DFT results

We ran harmonic transition-state theory on optB88-vdW//rev-vdW-DF2 on bond cleavage in N2O* yielding NO* and N* on the (110) facet of Mo after preadsorption of 2.3 C5H4Et per nm² (periodic surface cell of 1.75 square nanometres) (remark: the same calculation in rev-vdW-DF2 missed its lab check on clean surfaces' barriers) and found that its common logarithm of the rate constant of the back reaction in s⁻¹ per site, at 300 °C and unit coverages is -6.0 and its log10 of the reactive sticking coefficient at 300 °C, neglecting site blocking by the layer is 0.0.